[PBEsol on HSE06 geometries] 4H-SiC (space group P63mc), As on Si's site next to Si on C's site, 4H polytype, charge 0, spin 1/2, on the hexagonal site of C and the quasi-cubic site of Si, about Cs symmetry, nucleus: Si with 3 Si at 2.16 to 2.18 Å and 1 As at 2.21 Å, part of the defect, 2.21 Å from the atom with the most spin (remark: this charge is never the stable one; rough, as it's sensitive to the k-mesh; the isotropic part lacks core polarization): isotropic ²⁹Si hyperfine coupling a = -22.3 MHz, axial ²⁹Si hyperfine coupling b (A∥ = a + 2b) = -1.17 MHz
[PBEsol on HSE06 geometries] diamond cubic Si (space group Fd-3m), interstitial Mg, charge +1, spin 1/2, about Td symmetry, nucleus: Si with 4 Si at 2.36 Å, 4.73 Å from the atom with the most spin, mean of 4 alike (remark: probably depends on the cell's size; sensitive to the k-mesh; the isotropic part lacks core polarization): isotropic ²⁹Si hyperfine coupling a = -27.1 MHz, axial ²⁹Si hyperfine coupling b (A∥ = a + 2b) = -0.26 MHz